{"compound": "Al8Mo3", "space_group": "No. 12", "system": "0.2 at% Al above stoichiometry, axes chosen so that β = 101°", "method": "r2SCAN + dilute-defect thermodynamics", "remark": "this method missed its lab check on diffusion in compounds", "apparent activation energy for diffusion parallel to c by the Al vacancy mechanism at 300 °C, formation and migration energies combined [eV]": 3.86, "Ea,eff for Al_i-mediated diffusion along [001] at 300 °C (formation + migration) [eV]": 4.74}
{"compound": "the reaction Rh(CH2CHCH2)3* + O* → Rh(CH2CHCH2)2(CH2CHCH)* + OH* on Rh(111) precovered with 5.1 O per nm²", "system": "1.57 nm² cell", "method": "r2SCAN+rVV10//rev-vdW-DF2", "remark": "the same calculation in rev-vdW-DF2 missed its lab check on clean surfaces' barriers; the slab's lower magnetic state isn't used; the clean surface's cell may differ in width", "transition-state energy relative to that on the clean surface, both referenced to the gas phase [eV]": 0.40}
{"compound": "clean Si(100) surface in the p(2×2) buckled-dimer reconstruction", "system": "etch step (*Si)2(*SiI)SiI → the surface without it + SiI2(g) (SiI2 leaving, with its neighbour's I; once the site has reacted with 1 I2), cell area 1.18 nm²", "method": "r2SCAN+rVV10", "remark": "this method missed its lab check on desorption; for the first to leave a perfect terrace", "reaction energy with the separated products as the final state [eV]": 5.69, "product desorption energy [eV]": 2.92}
{"compound": "methylated a-SiO2 slab modeling SiOCH, bearing 2.8 Si-CH3 groups and 1.4 OH groups per nm²", "system": "reaction [C4H12NSi]* + CoCp(CO)2 → [C4H12NSi]Co(C5H5)(CO)* + CO (CoCp(CO)2 = dicarbonyl(cyclopentadienyl)cobalt) at a full inhibitor layer of bis(dimethylamino)dimethylsilane (bound by SiMe2(NMe2)2 + H* → SiC4H12N* + C2H7N; 0.7 per nm²), in-plane cell area 1.45 nm², pressure of the gas 10 Pa", "method": "transition-state theory on r2SCAN+rVV10", "remark": "not checked against measurements; one patch of a glass that a learned potential made; the slab may have a lower form; with estimated vibrations", "log10(r_net / s⁻¹) per site at 150 °C, competing reactions neglected": -15.4, "log10(r_net / s⁻¹) per site at 250 °C, competing reactions neglected": -12.7, "log10(r_net / s⁻¹) per site at 350 °C, competing reactions neglected": -10.8}
{"compound": "B-substituted Si3Ge (P-4m2, 12.5% of the Ge sublattice, dopant concentration 1.5×10²¹ cm⁻³)", "system": "neutral dopants arranged periodically in an ordered alloy, fixed undoped r2SCAN cell, without spin-orbit interaction", "method": "HSE06 on r2SCAN geometries", "remark": "not checked against measurements", "energy of the conduction valley at 0.33 of the way from Γ to Z relative to the band edge (undoped host) [eV]": 0.180, "change on doping in the energy of the conduction valley at 0.33 of the way from Γ to Z relative to the band edge [eV]": -0.025}
{"compound": "second transition state in the aqueous oxidation of the Si-H bond of Si(OH)F2-H by H2O2", "system": "3 further explicit waters, etchant at 1 mol/L, multistep oxidation; at this point: H-O forms, Si-H breaks, O-O breaks and H transfer", "method": "ωB97M-V/SMD//B3LYP-D4", "Si–H(leaving group) Wiberg bond index": 0.59, "central Si atomic charge (IAO) [e]": 1.80, "IAO charge q(H) of the leaving atom [e]": -0.15}
{"compound": "AlMe2Cl adsorbed on bare θ-TaN(0001), ending in Ta", "system": "coverage 1.12 per nm², intact", "method": "vdW-DF2", "remark": "the same calculation in r2SCAN+rVV10 missed its lab check; counts from the monomer, though the vapour can be largely dimers; the surface is metastable, as it has a lower form; at best metastable, as a reacted form is lower in r2SCAN+rVV10", "E_ads (negative for stable adsorption) [eV]": -1.50}
{"compound": "monoclinic ZrO2", "space_group": "P21/c", "system": "interstitial C, charge +1, spin 1/2, about C1 symmetry, nucleus: Zr with 7 O at 2.07 to 2.37 Å and 1 C at 2.34 Å, 2.34 Å from the atom with the most spin", "method": "r2SCAN on HSE06 geometries", "remark": "this charge is never the stable one", "⁹¹Zr nuclear quadrupole coupling constant (NQCC) [MHz]": 17.1, "spin-up minus spin-down electron count in the atom's Voronoi cell [electrons]": -0.009}
{"compound": "lanthanum-doped wurtzite AlN (16.7% of cation sites) with dopants filling consecutive basal planes in turn", "system": "Al40La8N48 periodic cell, no epitaxial constraint, relaxed lattice, free of domain walls", "method": "LDA", "remark": "the same calculation in r2SCAN+rVV10 missed its lab check; uncertain, as one strain is very soft", "piezoelectric coefficient d33 [pm/V]": 8.7, "piezoelectric coefficient d31 [pm/V]": -3.7, "piezoelectric coefficient d15 [pm/V]": -39.2}
{"compound": "4H-silicon carbide", "system": "(B_C + O_C) complex, 4H polytype, charge 0, spin 1/2, on the hexagonal site of C and the quasi-cubic site of C, about Cs symmetry, nucleus: Si with 3 C at 1.86 to 1.87 Å, with the most spin", "method": "HSE06", "remark": "the isotropic part lacks core polarization", "Fermi-contact hyperfine coupling a for silicon-29 [MHz]": -349, "silicon-29 dipolar hyperfine coupling constant (A∥ − A_iso)/2 [MHz]": -63.5}
{"compound": "clean TiN(100) surface", "system": "ordered monolayer of the phosphonic acid C8H19O3P (R-PO(OH)2 → RPO3* + H2, R = octyl)", "method": "rev-vdW-DF2", "remark": "not checked against measurements; a small difference, which magnifies errors", "differential reaction energy per molecule from 3.20 to 3.74 molecules/nm² (negative = favorable) [eV]": -1.4, "differential reaction energy per molecule from 3.74 to 4.48 molecules/nm² (negative = favorable) [eV]": -2.6}
{"compound": "gaseous SnF4(OH2)", "system": "name: aquatetrafluorotin", "method": "binary-encounter-Bethe (BEB) theory on Hartree-Fock orbitals with an ωB97M-V threshold", "remark": "not checked against measurements; its ionization threshold is unsure", "total electron-impact ionization cross section at 15 eV [Å²]": 0.0309, "total electron-impact ionization cross section at 20 eV [Å²]": 0.756, "total electron-impact ionization cross section at 30 eV [Å²]": 3.41, "total electron-impact ionization cross section at 50 eV [Å²]": 6.40, "total electron-impact ionization cross section at 70 eV [Å²]": 7.73, "total electron-impact ionization cross section at 100 eV [Å²]": 8.38}
{"compound": "gas-phase reaction InH2(NCO) → InH + HNCO", "method": "ωB97M-V//PBE0-D3(BJ) in PySCF", "remark": "not checked against measurements", "ΔH‡_298K for a single step [kJ/mol]": 206.5}
{"compound": "amorphous mixed oxide of indium, gallium and zinc in the atomic proportions 2:2:1", "system": "O atom (bonded to 3 In at 2.07 to 2.10 Å), defect-free, melt-quenched sample 4", "method": "r2SCAN with semicore states", "remark": "such values missed their lab check; a learned potential made the glass", "¹⁷O QCC (C_Q) [MHz]": 3.46}
{"compound": "amorphous InGaZnO4 (cooled at 270 K/ps)", "system": "O atom (neighbours Ga at 1.90 Å (which has 5 O), Zn at 1.98 Å (4 O), Zn at 2.05 Å (4 O), In at 2.19 Å (5 O)), defect-free, quenched sample 1", "method": "r2SCAN ΔSCF", "remark": "not checked against measurements; a learned potential made the glass", "ΔBE(O 1s) relative to the O mean in the defect-free film [eV]": 0.02}
{"compound": "the gas-phase dissociative ionization e⁻ + NMe2Pr → CH2NMe2⁺ + C2H5 + 2 e⁻", "system": "parent molecule: N,N-dimethylpropylamine", "method": "PBE0-D3(BJ)//ωB97X-D3(BJ)", "thermodynamic threshold energy at 0 K [eV]": 8.82}
{"compound": "gas-phase reaction CH3C(O)OH + Si(NH2)(OSiH3)3 → NH3 + Si(OSiH3)3(OC(O)(CH3))", "system": "second reactant: a molecular model of an amino group on oxide; surface modeled: silicon oxynitride", "method": "ωB97X-D3(BJ)", "d(H-O) for the reacting bond of reactant 1 [Å]": 0.97, "H–O Mayer bond order in the first reactant (reacting bond)": 0.95, "separation between the Si and N atoms of the second reactant's reacting bond [Å]": 1.70, "Mayer bond order in reactant 2 of the Si–N bond involved in the reaction": 1.31, "second reactant's Hirshfeld charge on the reaction-site silicon atom [e]": 0.58}
{"compound": "otherwise Cl-terminated Si(001)-(2×1)", "system": "reaction H* + H* → H2(g) (recombinative desorption) at the two atoms of one dimer (Si-H and Ge-H), surface supercell of 2.36 nm²", "method": "transition-state theory on ωB97M-V//r2SCAN+rVV10", "remark": "r2SCAN+rVV10 missed its lab check on barriers; a higher saddle may lie on the way; other bonds change too; the surface rearranged as it relaxed", "log10 of the rate constant in s⁻¹ at 400 °C": -4.8, "log10 of the rate constant in s⁻¹ at 600 °C": -0.6, "log10 of the rate constant in s⁻¹ at 800 °C": 2.1, "log10 of the rate constant in s⁻¹ at 1000 °C": 3.9}
{"compound": "amorphous Al2O3 with 7.2 OH/nm²", "system": "WCl5 adsorbed on a full inhibitor layer of acetic acid (bound by AcOH + OH* → C2H3O2* + H2O; 5.4 per nm²), less one molecule per cell,, in-plane cell area 1.11 nm², pressure of the gas 10 Pa", "method": "transition-state theory on r2SCAN+rVV10", "remark": "not checked against measurements; one patch of a glass that a learned potential made; the reference layer relaxed to a lower form; the slab has a lower form; with estimated vibrations", "base-10 logarithm of the equilibrium fractional coverage of the intact adsorbate at 400 °C, without reactions": -3.1}
{"compound": "the gas-phase dissociation Mo(OEt)⁻ → Mo + OEt⁻", "method": "ωB97M-V//ωB97X-D3(BJ)", "remark": "not checked against measurements", "dissociation energy D_0 [eV]": 2.20}
{"compound": "reaction AsOCl2(g) → AsCl2(g) + O(g)", "method": "r2SCAN-D4//ωB97X-D3(BJ)", "remark": "not checked against measurements", "energy required to break the bond at T = 0 K [eV]": 3.50}
{"compound": "B-doped Mo(100) (one substitutional dopant, site 3.0 Å below the surface)", "method": "rev-vdW-DF2", "remark": "this method missed its lab check on pure metals", "reaction energy of B-for-Mo substitution by BH3 gas, with 3/2 H2(g) and solid Mo as by-products [eV]": 0.58, "segregation energy E_seg with respect to the same type of site at a depth of 4.6 Å (negative if this site is favoured) [eV]": -0.63}
{"compound": "the gas-phase reaction BH2I → BHI + H", "method": "r2SCAN-D4//PBE0-D3(BJ)", "remark": "not checked against measurements", "molar enthalpy of reaction at 298 K [kJ/mol]": 411.6}
{"compound": "gas-phase reaction MoI4 + H2 → MoHI3 + HI", "method": "CCSD(T)//PBE0-D3(BJ)", "remark": "not checked against measurements; oxidative addition wasn't searched", "ΔH^‡ at 298 K for one step, referenced to isolated reactants [kJ/mol]": 125.2}